First-principles data

r2SCAN molecular dynamics run on Si(100)-(2×1), with one NH2 and one H on each dimer, and every NH2 on the same side of the row, recoil ejection of Si from the surface, kick along the outward normal to the Si atom, which has 4 Si-Si bonds to the surface and lies 3.49 Å below the highest atom, 1.18 nm² cell at 0 K (remark: this method missed its lab check on differences between elements' cohesive energies; it passes close to another atom; from the kinematics of one elastic head-on hit from behind, so not a sputtering threshold) finished: E_min for He ions to deliver the threshold recoil = 29.3 eV, E_min for Ne ions to deliver the threshold recoil = 13.2 eV, E_min for Ar ions to deliver the threshold recoil = 13.2 eV, E_min for Kr ions to deliver the threshold recoil = 17.0 eV, E_min for Xe ions to deliver the threshold recoil = 22.1 eV, lowest primary electron energy able to impart the threshold recoil = 144 keV
r2SCAN molecular dynamics run on pristine Mo(100) after an uptake of 10.1 Cl atoms nm⁻², recoil ejection of Cl from the surface, kick along the outward normal to the Cl atom, which has 2 Cl-Mo bonds to the surface and is outermost, 0.79 nm² cell at 0 K (remark: this method missed its lab check on differences between elements' cohesive energies; the fragment may still share charge with the slab where its flight was stopped; from the kinematics of one elastic head-on hit from behind, so not a sputtering threshold) finished: E_min for He ions to deliver the threshold recoil = 10.4 eV, E_min for Ne ions to deliver the threshold recoil = 4.10 eV, E_min for Ar ions to deliver the threshold recoil = 3.81 eV, E_min for Kr ions to deliver the threshold recoil = 4.54 eV, E_min for Xe ions to deliver the threshold recoil = 5.66 eV, lowest primary electron energy able to impart the threshold recoil = 58.0 keV